Calculated properties

We ran r²SCAN on tungsten carbide [P$\bar{6}$m2] (structure type WC, compressive load ∥ [10$\bar{1}$0], other σ$_{ij}$ = 0) and found that its volumetric strain (expansion positive) under 0.8% compressive strain is -0.5 %, its volumetric strain (expansion positive) under 2% compressive strain is -1.1 %, its volumetric strain (expansion positive) under 4% compressive strain is -2.2 %, its volumetric strain (expansion positive) under 6% compressive strain is -3.3 %, its volumetric strain (expansion positive) under 8% compressive strain is -4.3 % and its volumetric strain (expansion positive) under 10% compressive strain is -5.3 %.

We ran r2SCAN on HSE06 geometries on a B–B defect pair (BAl–BAl) in w-aluminum nitride (charge +1, spin 1/2, about C1 symmetry, nucleus: N with 4 Al at 1.87 to 1.90 Å, 2.92 Å from the atom with the most spin) (remark: in a test radical the isotropic part was over 25% off the all-electron value) and found that its isotropic part of the nitrogen-14 hyperfine tensor is 2.59 MHz and its nitrogen-14 anisotropic hyperfine parameter (A∥ − a)/2 is 1.75 MHz.

When the band of the bend of OH bonded to Si (mixed with the Si-O stretch of OH bonded to Si; motion of the slab's own bonds; one mode per cell) at the reacting site before the step O-H* + Hf(MeCp)2Me(OMe) → O-Hf(MeCp)Me(OMe)* + MeCpH on Q³ α-cristobalite SiO$_2$(101) surface (4.9 SiOH nm⁻²) (1.6 nm² surface cell) is calculated with PBEsol (remark: not checked against measurements), the integrated IR absorption intensity per cell, polarised along the surface normal is 11 km/mol.

When a Si atom (in Cl4Si2; bonded to 2 Cl and Si, and to O of the surface; Si-Cl 2.04 Å, Si-Si 2.36 Å, Si-surface O 1.60 Å) of reacted Si2Cl6 (split into Cl4Si2 (on O) and 2 × Cl (on Ga)) on adsorbate-free β-Ga$_2$O$_3$(010) (surface coverage 0.73 nm⁻²) is calculated with HSE06 ΔSCF on r2SCAN+rVV10 geometries (remark: not checked against measurements; the surface is metastable, as it has a lower form; other products may be lower), the ΔBE(Si 2p3/2) vs. Si bonded to 3 Cl and Si in Si$_2$Cl$_6$(g) is -1.74 eV.

When Sb_B next to an adsorbed H atom in freestanding single-layer h-BN is calculated with r2SCAN+rVV10 (remark: such values missed their lab check), the transition level ε(1+/0) measured from the VBM is 1.04 eV, the Fermi-level position of the +1/0 charge-state transition, with the vacuum level as zero is -5.00 eV, the transition level ε(0/1−) measured from the VBM is 3.93 eV and the Fermi-level position of the 0/-1 charge-state transition, with the vacuum level as zero is -2.11 eV.

When GaAlAs$_2$ in the P-4m2 structure with 6.25% substitution of Al by Cd (6.8×10²⁰ cm⁻³) (ordered alloy, periodic dopants in charge state q = 0, undoped lattice parameters from r2SCAN, w/o SOC) is calculated with TASK on r2SCAN geometries (remark: not checked against measurements), the Fermi level depth below the valence band maximum (undoped host, rigid-band approximation, same hole concentration) is 0.192 eV and the density of states at the Fermi energy for a rigid-band model of the pristine host with equal hole density is 5.7e+21 per eV per cm³.

We ran PBEsol on HSE06 geometries on a S–Se defect pair (SSi–SeSi) in c-silicon (charge +1, spin 1/2, about C3v symmetry, nucleus: Si with 1 S at 2.29 Å and 3 Si at 2.33 to 2.36 Å, with the most spin, mean of 3 alike) (remark: probably depends on the cell's size; sensitive to the k-mesh; the isotropic part lacks core polarization) and found that its ²⁹Si Fermi contact term is -12.5 MHz and its axial component b of the ²⁹Si hyperfine tensor (A∥ = a + 2b) is -4.93 MHz.

When an In dangling bond (backed by two P and one O) with added F near the interface of HfO2 on In-terminated InP(001) (1.0 Å into the InP from interface 2, the lower cation-terminated (001) face of InP against HfO2) is calculated with HSE06 (remark: one site in one model; a lower structure may be missing; the passivant doesn't stay bonded at the defect; the defect moves or rebonds away from this site; its depth differs with its charge; this method missed its lab check), the +2/0 trap level above the InP valence band edge is 0.81 eV.

When the bond-breaking step that turns adsorbed SiH$_2$I into adsorbed SiHI plus hydrogen adatom on Si/Ti-terminated Ti$_5$Si$_3$(0001) is calculated with harmonic transition-state theory on r2SCAN+rVV10//rev-vdW-DF2 (remark: the same calculation in rev-vdW-DF2 missed its lab check on barriers; run without spin, with rev-vdW-DF2's change with spin added; the program warned about an electronic state), the base-10 logarithm of the forward reaction rate constant in s⁻¹ at 200 °C is 7.9, the base-10 logarithm of the forward reaction rate constant in s⁻¹ at 300 °C is 8.8, the base-10 logarithm of the forward reaction rate constant in s⁻¹ at 400 °C is 9.5 and the log10 of the reverse rate constant in s⁻¹ at 300 °C, per site at unit coverages is 1.2.

When Mo_Al substitution at the Σ3 (111)[1$\bar{1}$0] STGB in CsCl-type RuAl (number of solute atoms per unit GB area = 1.62 nm⁻²) is calculated with RPBE (remark: not checked against measurements; the solute's site lies off the boundary plane), the minimum E$_{seg}$ with respect to an equivalent bulk RuAl site (negative if bound) is 0.44 eV.

We ran r²SCAN on Co diffusion by exchange with a vacancy in tantalum mononitride [P$\bar{6}$2m] (substitutional on the Ta site, paired with V_Ta) and found that its net Bader charge of the Co atom in the transition state is 0.50 e, its transition-state cobalt magnetic moment is 1.64 μ_B, its defect relaxation volume in the saddle-point configuration is 2.5 Å^3 and its shortest Co–N separation in the transition-state geometry is 1.94 Å.

When Ga on N's site in Ta4N3 [I4/mmm] (vacancy-ordered rock-salt structure, the lowest of the inequivalent sites) is calculated with PBEsol on r2SCAN geometries (remark: not checked against measurements), the dissolution energy of Ga with bulk Ga and N$_2$ as reference states is 6.70 eV.

We ran RPBE//r2SCAN+rVV10 on the reaction O-GaMe2* + H2O → O-GaMe(OH)* + CH4 (co-reactant's ligand exchange; following O-H* + GaMe3 → O-GaMe2* + CH4; the grafted Ga is bonded to one O and one OH of the surface) on ($\bar{1}$11) surface of monoclinic HfO$_2$, hydroxylated with 2.3 terminal and 2.3 bridging OH per nm² (cell area 1.31 nm²) (remark: r2SCAN+rVV10 missed its lab check on barriers; a higher saddle may lie on the way; the barrier may be largely the molecule's release from another site) and found that its E$_{act}$ (adsorbed reactants → TS) is 1.19 eV, its transition-state energy relative to the separated reactants is 0.45 eV and its reverse activation energy relative to the adsorbed products is 1.80 eV.

When a surface Al atom (bonded to 3 O, and to 2 O of the adsorbate; 0.5 Å below the adsorbate-free surface's top heavy atom) beside reacted acetylacetone (enol) (split into C5H7O2 (on Al) and H (on O)) on bare a-Al$_2$O$_3$ (surface coverage 0.90 nm⁻²) is calculated with PBEsol ΔSCF on r2SCAN+rVV10 geometries (remark: one small patch, and a learned potential made the glass; its calibration, in a metal, may not carry over; other products may be lower), the Al 2p3/2 binding energy (referenced to the vacuum level of the adsorbate-free surface, calibrated to one measured line) is 79.75 eV.

When a Zn atom (bonded to 4 O at 1.94 to 2.02 Å) (the lower in coupling of 2 such) in non-crystalline In–Ga–Zn oxide with [In]:[Ga]:[Zn] = 1:1:4 (melt-quench model no. 6, without defects) is calculated with r2SCAN with semicore states (remark: such values missed their lab check; a learned potential made the glass; the sign means little, as η is near 1), the ⁶⁷Zn NQCC (C_Q) is 12.4 MHz.

We ran r2SCAN on r2SCAN+rVV10 geometries on a Zn atom (in C2H5Zn; bonded to C, and to 3 Ta of the surface) of reacted ZnEt2 (split into C2H5Zn (on Ta) and C2H5 (on Ta)) on adsorbate-free Ta(110) (surface coverage 0.81 nm⁻²) (remark: other products may be lower) and found that its Zn Bader charge (ground state) is 0.08 e, its Bader charge of Zn with the core hole (hole charge included) is 0.21 e and its extra electrons in the adsorbate's Bader volumes with the core hole relative to the ground state (overestimate of charge transfer) is 0.91.

When the reaction Zr* + 4 F* + 4 HCOOH(g) → Zr vacancy + Zr(HCOO)4(g) + 4 HF(g) at a top Zr atom (originally bonded to 6 F; already out on the surface, 6.4 Å from its lattice site) on fluorinated monoclinic ZrO2(-111), with 18.0 F per nm² (in a rebuilt form of the surface, 1.33 nm² cell) is calculated with RPBE//r2SCAN+rVV10 (remark: r2SCAN+rVV10 missed its lab check on which materials etch; the last uptake includes an O atom's return to its site; the surface has many rebuilt forms, and lower ones may exist; the surface is metastable, as it has a lower form), the overall energy of reaction per atom etched is 2.75 eV.

We ran RPBE on an O vacancy near the interface of Al2O3 on In-terminated InP(001) (0.1 Å into the amorphous Al2O3 from interface 1, the upper cation-terminated (001) face of InP against Al2O3, total charge 0, reaction: the O vacancy + H2 → 2 H on its cations) (remark: one path at one site in one model; the products have a lower arrangement; not checked against measurements) and found that its energy of the transition state relative to the final state is 0.94 eV and its energy difference between final and initial states, E$_f$ − E$_i$ is 0.01 eV.

When an O atom (neighbours Ga at 1.90 Å (which has 4 O), In at 2.05 Å (5 O), In at 2.16 Å (5 O); 2.36 Å from the defect) at interstitial H (charge -1; as H on metal; nearest metals Ga at 1.7 Å, In at 1.9 Å, Ga at 2.9 Å, Ga at 3.0 Å and In at 3.5 Å) in amorphous In-Ga oxide (In:Ga = 1:1) is calculated with r2SCAN ΔSCF (remark: not checked against measurements; a learned potential made the glass; usually not the lowest form at this charge; without the cell's charged background, about 0.2 eV higher per unit of positive charge), the O 1s core-level binding energy shift relative to the O average in the defect-free film is -0.60 eV.

We ran r²SCAN on a N–H defect pair (N$_\text{C}$–H$_\text{i}$) in 3C-silicon carbide (3C polytype, charge 0, C2v symmetry, local vibrational mode: the 3rd highest of 4) and found that its fraction of the mode's kinetic energy localized on the defect's H atom is 0.93 and its angle between ⟨110⟩ and the displacement of the defect H atom is 2 degrees.

We ran LAK on r2SCAN geometries on GaN (P63mc) with F on 1.39% of the N sites (6.1×10²⁰ cm⁻³) (periodic array of neutral dopants, at the undoped r2SCAN lattice, site symmetry m, no spin-orbit coupling) (remark: not checked against measurements; another form is close in energy, and other methods may prefer it; other states lie between the host-like edges) and found that its computed change in E$_g$ with doping (host-like valence edge to host-like conduction edge) is 0.199 eV.

When aqueous H$_3$PO$_4$ cleaving the Si-O bond of Si(C(CH$_3$)$_3$)(OH)$_2$-OSiH$_3$ (low-k film or silane monolayer, cluster model) (plus 3 explicit H2O, etchant conc. 1 M, proceeding associatively) is calculated with LC-ωPBE-D3(BJ)/SMD//B3LYP-D4 (remark: this method missed its lab check; in ωB97M-V/SMD it lies below a neighboring minimum, so is no barrier from that side), the ΔG(separated reactants → TS2) at 25 °C (H transfer) is 85.6 kJ/mol and the G(TS3, H transfer) − G(isolated reactants) at 25 °C is 91.0 kJ/mol.

When the reaction Ir(EtCp)(chd)* + O* → Ir(cyclo[CH2CHCHCHCHCH])(EtCp)* + OH* on Ir(211) precovered with 7.7 O per nm² (1.82 nm² cell, chd: 1,3-cyclohexadiene) is calculated with harmonic transition-state theory on RPBE//rev-vdW-DF2 (remark: an adsorbate's ring lies on the surface, and has nearly left its metal; may be too fast, as any rise to the separated fragments isn't counted), the base-10 logarithm of the per-site forward rate constant in s⁻¹ at 200 °C and unit coverages is 5.9, the base-10 logarithm of the per-site forward rate constant in s⁻¹ at 300 °C and unit coverages is 7.2 and the base-10 logarithm of the per-site forward rate constant in s⁻¹ at 400 °C and unit coverages is 8.0.

When the H$_3$PO$_4$-assisted hydrolysis of the Si–N bond of Si(NH$_2$)$_2$-NH in the Si(NH$_2$)$_2$NH(SiH$_2$NH)$_3$ ring (a silicon nitride cluster model) in aqueous solution (plus 3 explicit H2O, etchant conc. 1 M, proceeding associatively) is calculated with ωB97M-V/C-PCM//B3LYP-D4 (remark: this method missed its lab check), the Gibbs free energy of the reactant complex relative to the separated reactants at 25 °C is 4.9 kJ/mol, the activation free energy from the separated reactants to the first transition state (Si–O bond formation) at 25 °C is 41.2 kJ/mol, the free energy of intermediate 1 (adduct) at 25 °C with respect to the separated reactants is -21.0 kJ/mol, the ΔG(separated reactants → TS2) at 25 °C with 2 H transfers in TS2 is -5.0 kJ/mol, the relative free energy at 25 °C of the adduct formed as the second intermediate, with the sum of the isolated reactants set to zero is -38.0 kJ/mol and the Gibbs energy ΔG of transition state 3 (silicon–oxygen bond formation) at 25 °C with respect to the reactants at infinite separation is 5.6 kJ/mol.